rhombohedral NbSiC2 (R3m), (11-20) surface plane, 6.4 Å film; PBEsol; average nearest-neighbor distance: 1.887 angstrom; film thickness (nucleus to nucleus): 4.835 angstrom; minimum nearest-neighbour distance: 1.802 angstrom
Sn3Se2S2O2, two-dimensional (2D) nanosheet; PBEsol; average nearest-neighbor distance: 2.334 angstrom; thickness d from the bottommost to the topmost atom: 3.352 angstrom; a: 6.101 angstrom; cell length b: 6.104 angstrom; average distance d_avg from Se to the 3 nearest atoms: 2.677 angstrom; average distance d_avg from O to the 3 nearest atoms: 2.129 angstrom
monoclinic ordered Sc0.6In0.4N (C2/m), (100) surface plane, 9.2 Å film; PBEsol; average nearest-neighbor distance: 2.151 angstrom; film thickness (nucleus to nucleus): 8.083 angstrom; minimum nearest-neighbour distance: 2.002 angstrom
hexagonal ordered In0.5Ga0.5Se (P6_3mc), two-dimensional (2D) nanosheet, 2 layers; PBE+D3(BJ); average nearest-neighbor distance: 2.571 angstrom; thickness d from the bottommost to the topmost atom: 13.33 angstrom; mean interlayer distance: 8.211 angstrom
trigonal TaMoN2 (P-3m1), (10-10) surface plane, 7.4 Å film; LDA; average nearest-neighbor distance: 2.110 angstrom; film thickness (nucleus to nucleus): 6.178 angstrom; minimum nearest-neighbour distance: 2.076 angstrom
tetragonal NbSiAs (P4/nmm), (100) surface plane, 5.2 Å film; PBEsol; average nearest-neighbor distance: 2.567 angstrom; film thickness (nucleus to nucleus): 3.460 angstrom; minimum nearest-neighbour distance: 2.454 angstrom
HfTi2 (C2/m), (110) surface, 5.7 Å film; LDA; average nearest-neighbor distance: 2.667 angstrom; film thickness (nucleus to nucleus): 4.473 angstrom; minimum nearest-neighbour distance: 2.542 angstrom
orthorhombic TiVO4 (Cmmm), (010) surface plane, 6.5 Å film; PBEsol; average nearest-neighbor distance: 1.836 angstrom; film thickness (nucleus to nucleus): 5.855 angstrom; minimum nearest-neighbour distance: 1.767 angstrom
cubic MnCo2Ge (Fm-3m), (110) surface plane, 6.0 Å film; PBEsol; average nearest-neighbor distance: 2.385 angstrom; film thickness (nucleus to nucleus): 4.145 angstrom; minimum nearest-neighbour distance: 2.306 angstrom
TiSi2-type titanium digermanide, (010) surface plane, 10.7 Å film; PBEsol; average nearest-neighbor distance: 2.596 angstrom; film thickness (nucleus to nucleus): 9.744 angstrom; minimum nearest-neighbour distance: 2.552 angstrom
trigonal GaAl2As3 (P3m1), (11-20) surface plane, 6.0 Å film; PBEsol; average nearest-neighbor distance: 2.451 angstrom; film thickness (nucleus to nucleus): 4.511 angstrom; minimum nearest-neighbour distance: 2.434 angstrom
monoclinic TaWS4 (Cm), two-dimensional (2D) nanosheet, 1 layer; PBE+D3(BJ); average nearest-neighbor distance: 2.428 angstrom; thickness d from the bottommost to the topmost atom: 3.153 angstrom; a: 3.244 angstrom; cell length b: 5.629 angstrom
hexagonal Sc2CuGeN4 (P-6m2), (11-20) surface plane, 5.1 Å film; PBEsol; average nearest-neighbor distance: 1.917 angstrom; film thickness (nucleus to nucleus): 4.052 angstrom; minimum nearest-neighbour distance: 1.792 angstrom
orthorhombic ordered Hf0.5Ti0.5Si2 (Amm2), (010) surface plane, 5.4 Å film; PBE; average nearest-neighbor distance: 2.518 angstrom; film thickness (nucleus to nucleus): 3.882 angstrom; minimum nearest-neighbour distance: 2.368 angstrom
NiCuAl (Cm), (010) surface, 6.8 Å film; PBE; average nearest-neighbor distance: 2.445 angstrom; film thickness (nucleus to nucleus): 5.668 angstrom; minimum nearest-neighbour distance: 2.365 angstrom
trigonal germanium(IV) selenide (P-3m1), two-dimensional (2D) nanosheet, 2 layers; PBE+D3(BJ); average nearest-neighbor distance: 2.572 angstrom; thickness d from the bottommost to the topmost atom: 8.992 angstrom; mean interlayer distance: 5.951 angstrom
rhombohedral ordered CdSe0.5Te0.5 (R3m), (11-20) surface plane, 8.9 Å film; PBEsol; average nearest-neighbor distance: 2.635 angstrom; film thickness (nucleus to nucleus): 7.467 angstrom; minimum nearest-neighbour distance: 2.579 angstrom
hexagonal indium metal (P6_3/mmc), (10-10) surface plane, 5.8 Å film; PBEsol; average nearest-neighbor distance: 3.124 angstrom; film thickness (nucleus to nucleus): 3.073 angstrom; minimum nearest-neighbour distance: 3.124 angstrom
sphalerite zinc monoselenide, (110) surface plane, 10.0 Å film; PBEsol; average nearest-neighbor distance: 2.404 angstrom; film thickness (nucleus to nucleus): 8.308 angstrom; minimum nearest-neighbour distance: 2.378 angstrom
cubic CsO4Cl, (110) surface plane, 5.7 Å film; PBE (remark: doubtful: the cells may differ in a second way, such as a distortion that only some of them made, so their differences needn't come from the stated change); average nearest-neighbor distance: 1.748 angstrom; film thickness (nucleus to nucleus): 4.832 angstrom
trigonal ZrTa2C3 (P-3m1), (10-10) surface plane, 11.0 Å film; PBEsol; average nearest-neighbor distance: 2.116 angstrom; film thickness (nucleus to nucleus): 9.786 angstrom; minimum nearest-neighbour distance: 1.999 angstrom
InAl2N3, (11-20)-oriented slab, about 10 Å thick (on the ordered crystal's own axes), with Y for the outermost In; PBE; average nearest-neighbor distance: 1.914 angstrom; thickness d from the bottommost to the topmost atom: 8.988 angstrom; nearest-neighbor distance between a substituted site and the rest of the film: 2.147 angstrom
tetragonal LaRhSi3 (I4mm), (100) surface plane, 6.4 Å film; PBEsol; average nearest-neighbor distance: 2.517 angstrom; film thickness (nucleus to nucleus): 4.367 angstrom; minimum nearest-neighbour distance: 2.305 angstrom
rhombohedral AuAg3 (R-3m), (11-20) surface plane, 5.9 Å film; PBE; average nearest-neighbor distance: 2.815 angstrom; film thickness (nucleus to nucleus): 4.262 angstrom; minimum nearest-neighbour distance: 2.775 angstrom